Computed values

## RbNaLi6Si8O20 (P2/m)
r2SCAN+rVV10 results
B_0: 53 GPa

## Sr2Si5N8 (Cc)
DFT-r2SCAN results
B_0: 174 GPa

## Ti3TaNbC4N (Cm)
DFT-r2SCAN results
B_0: 292 GPa

## Bi6VO12 (R-3)
DFT-r2SCAN results
B_0: 86 GPa

## nickel(II) perrhenate (P-3m1)
r2SCAN+U results
B_0: 23 GPa

## Mn2O2(TeO3) (P-1)
r2SCAN+U+rVV10 results
B_0: 59 GPa

## Ca4Nb2O9 (P21/c)
DFT-r2SCAN results
B_0: 130 GPa

## Zr2TaSi (P42/n)
DFT-r2SCAN results
B_0: 140 GPa

## TaNbSi (P4/mbm)
DFT-r2SCAN results
B_0: 215 GPa

## PdPtIn2 (Cmcm)
DFT-r2SCAN results
B_0: 126 GPa

## Tm2CS (R-3m)
r2SCAN+rVV10 results
B_0: 124 GPa

## Ba4Mn4SbO3(PO4)(P2O7)3 (P1)
r2SCAN+U results
B_0: 62 GPa

## RbBa2Sr2BiCu2O8 (P-1)
DFT-r2SCAN results
B_0: 55 GPa

## BiCu2O4 (I41/a)
DFT-PBEsol results
B_0: 148 GPa

## α-hafnium molybdate
r2SCAN+U results
B_0: 21 GPa

## Ti3Al2C2 (R-3m), spin polarisation off
DFT-r2SCAN results
B_0: 152 GPa

## alpha-cobalt(II) metavanadate (C2/m)
r2SCAN+U+rVV10 results
B_0: 100 GPa

## BaCdHfTe4 (Ama2)
r2SCAN+rVV10 results
B_0: 24 GPa

## PdBi2 (Fm-3m)
DFT-r2SCAN results
B_0: 82 GPa

## Ni37Os2O40 (P1)
r2SCAN+U results
B_0: 209 GPa

## diarsenic triselenide (C2/m)
r2SCAN+D4 results
B_0: 26 GPa
measured: As2Se3 (amorphous): bulk modulus = 14 GPa

## Cs4La7Th5Ge10Se14 (P1)
DFT-r2SCAN results
B_0: 35 GPa

## lanthanum oxide chloride (R-3m)
DFT-r2SCAN results
B_0: 23 GPa

## Li2Ca9PbNi4Si8O32 (P1)
DFT-r2SCAN results
B_0: 103 GPa

## Al3WMo4O20 (P-1)
r2SCAN+U results
B_0: 40 GPa

## Pd4InAl (P4/nmm)
r2SCAN+rVV10 results
B_0: 168 GPa

## KSc4Zr3N8 (R-3m)
DFT-r2SCAN results
B_0: 180 GPa

## GdCuO2 (R-3m)
DFT-r2SCAN results
B_0: 123 GPa

## Al2Te3 (P61)
DFT-r2SCAN results
B_0: 26 GPa

## ZnP6ON10 (C2/m)
r2SCAN+rVV10 results
B_0: 179 GPa

## Y5TaN6 (C2/c)
DFT-r2SCAN results
B_0: 193 GPa

## La3ZnO6 (Cmc21)
DFT-r2SCAN results
B_0: 110 GPa